Computed values

orthorhombic Zr-Ag compound ZrAg2 in Cmcm by r2SCAN -> ω_p 3.15 eV, root-mean-square Fermi velocity 5.08 ×10⁵ m/s, ρ_0 × λ 25.8 ×10⁻¹⁶ Ω m², lowest plasma frequency ω_p 2.34 eV, Drude plasma energy (maximum over directions) 4.12 eV, product of resistivity and electron mean free path along the most favourable axis 15.8 ×10⁻¹⁶ Ω m²